Computed values

Cd2OTe in I-42d, tetragonal was studied in r2SCAN+rVV10, where its MFP below which phonons contribute 50% of κ_lat at 300 K (r²SCAN, BTE) equals 31.9 nm and its four-phonon contribution to the total scattering rate of heat-carrying phonons at 300 K (BTE, r2SCAN) equals 19.0 %.

Within r²SCAN, Ba3Ta2O7 in I4/mmm is found to have a MFP below which phonons contribute 50% of κ_lat at 300 K (r²SCAN, BTE) of 35.9 nm and a four-phonon contribution to the total scattering rate of heat-carrying phonons at 300 K (BTE, r2SCAN) of 6.2 %.

CaGd2Te4 in P2/m, monoclinic was studied in r2SCAN+rVV10, where its MFP below which phonons contribute 50% of κ_lat at 300 K (r²SCAN, BTE) equals 29.6 nm and its four-phonon contribution to the total scattering rate of heat-carrying phonons at 300 K (BTE, r2SCAN) equals 8.0 %.

Within r²SCAN, Cu2HgSnTe3Se in Cm, monoclinic is found to have a MFP below which phonons contribute 50% of κ_lat at 300 K (r²SCAN, BTE) of 90.3 nm and a four-phonon contribution to the total scattering rate of heat-carrying phonons at 300 K (BTE, r2SCAN) of 19.0 %.

chromium sulfide chloride (CrSCl) in Pmmn, orthorhombic was studied in r2SCAN+rVV10, where its MFP below which phonons contribute 50% of κ_lat at 300 K (r²SCAN, BTE) equals 37.9 nm and its four-phonon contribution to the total scattering rate of heat-carrying phonons at 300 K (BTE, r2SCAN) equals 9.0 %.

orthorhombic Bi2Se3 in Pnma was studied in r2SCAN+rVV10, where its MFP below which phonons contribute 50% of κ_lat at 300 K (r²SCAN, BTE) equals 14.7 nm, its direction-averaged phonon thermal conductivity of the isotopically pure crystal at 300 K from the Boltzmann transport equation with r2SCAN equals 0.92 W m⁻¹ K⁻¹, its four-phonon contribution to the total scattering rate of heat-carrying phonons at 300 K (BTE, r2SCAN) equals 8.0 % and its phonon thermal conductivity κph in the direction where it is highest, from the Boltzmann equation with r2SCAN at 300 K equals 1.45 W m⁻¹ K⁻¹.

AgCuHgSnTe4 in I-4, tetragonal was studied in r²SCAN, where its MFP below which phonons contribute 50% of κ_lat at 300 K (r²SCAN, BTE) equals 129.5 nm and its four-phonon contribution to the total scattering rate of heat-carrying phonons at 300 K (BTE, r2SCAN) equals 23.9 %.

Within r²SCAN, MgFe2PdO6 in R3, rhombohedral is found to have a MFP below which phonons contribute 50% of κ_lat at 300 K (r²SCAN, BTE) of 56.3 nm and a 4-phonon to total scattering rate ratio τ_4ph⁻¹/τ_tot⁻¹ for heat-carrying modes at 300 K (r2SCAN) of 4.18 %.